| formula | system | theory | remark | phonon frequency (below which 50% of the heat is carried) [THz] | phonon mean free path (below which 50% of the heat is carried) [nm] |
|---|---|---|---|---|---|
| 4H-SiC | potassium-for-carbon substitution, 4H polytype, hexagonal (h) C site, charge +1, 2 unpaired electrons, no free-carrier scattering, 1e20 defects/cm³, 300 K, relaxation-time approximation | HSE06 (partly with r²SCAN force constants) + T-matrix and Boltzmann transport | the same calculation in r2SCAN missed its lab check on dopants that give free carriers; the defect's scattering is probably a little low; leaves out scattering by the defect's spin or reorientation; from a small supercell, whose images affect the defect strongly | 2.4 | 1700 |